Simulation summary

GGA-PBEsol run on LaB6 (space group Pm-3m), on the lattice of YB6 finished: mean distance to the nearest neighbour = 1.819 Å, mean distance from the La site to its 24 nearest neighbours = 2.994 Å
PET-MAD-S 1.6 (machine-learned potential) run on MoSeTe (space group P63mc) (remark: doubtful: it includes the strain energy of another functional's geometry) finished: energy relative to the C2/m order = 5.506 meV/atom
GGA-PBE run on Sn2GeSi (space group #25) (remark: doubtful) finished: density of states within about 0.2 eV of the Fermi level = 0.078 states/eV per atom
GGA-PBE run on Li2TaNbO6 (space group #146), +2% (0001) biaxial strain finished: lattice constant a = 5.355 Å, lattice constant c = 14.38 Å, density = 5.351 g/cm³, mean distance to the nearest neighbour = 1.980 Å, shortest distance from Nb to its first shell of neighbours = 1.910 Å, longest distance from Nb to its first shell of neighbours = 2.152 Å
SevenNet-l3i5 (machine-learned potential) run on Ta3NbRu4 (space group #139), 12 GPa finished: volume = 15.4 Å³ per atom
DFT-LDA run on Mo2S3Se (space group #12), +1.6% equibiaxial strain in (100), other strain components zero (remark: doubtful) finished: mean electron mass = 0.65 electron masses
GGA-PBE run on Rb4FeSbCl12 (space group P4/mmm), -1% biaxial strain in the (001) plane finished: lattice constant a = 7.189 Å, lattice constant c = 10.73 Å, density = 2.828 g/cm³, mean distance to the nearest neighbour = 2.633 Å, shortest distance from Cl to its first shell of neighbours = 2.410 Å, longest distance from Cl to its first shell of neighbours = 2.434 Å
PET-OMAD-S (machine-learned potential) run on InGa3Tl2P6 (space group P-4m2) finished: energy of formation = -0.13 eV per atom
GGA-PBEsol run on thortveitite-type In2Si2O7 (remark: doubtful) finished: hole mass (harmonic mean over directions) = 1.959 m_e
RPBE run on tetragonal PbTiO3, +1% (001) biaxial strain finished: calculated band gap = 1.95 eV
GGA-PBEsol run on Ga2AlAs3 (space group #44), +4.5% (001) biaxial strain finished: lattice constant a = 4.209 Å, lattice constant b = 12.61 Å, lattice constant c = 5.422 Å, density = 4.514 g/cm³, mean distance to the nearest neighbour = 2.498 Å, shortest distance from Al to its first shell of neighbours = 2.495 Å
PET-OMat-S (machine-learned potential) run on RbCs3BrICl2 (space group #123) (remark: without LO-TO splitting) finished: top optical phonon = 92 cm⁻¹
GGA-PBEsol run on Ga2AlP3 (space group #119) finished: elastic Debye temperature = 457.6 K
GGA-PBEsol run on Ti2TaVS8 (space group Cmm2), +0.5% biaxial strain in the (100) plane finished: density of states within about 0.4 eV of the Fermi level = 0.475 states/eV per atom, spin polarisation near the Fermi level = 30.29 %, largest spin moment on one atom = 0.899 μB, energy relative to the unstrained cell = 0.542 meV/atom, mean in-plane stress, positive in tension = 1.093 GPa
rVV10 run on Hf3VS8 (space group #164), +2% (0001) biaxial strain finished: largest spin moment on one atom = 1.196 μB, energy relative to the unstrained cell = 7.603 meV/atom, mean in-plane stress, positive in tension = 2.752 GPa
PET-MAD-S 1.6 (machine-learned potential) run on PbMg2Se3 (space group #164) finished: lowest optical phonon at the zone centre (negative if imaginary) = 57.31 cm⁻¹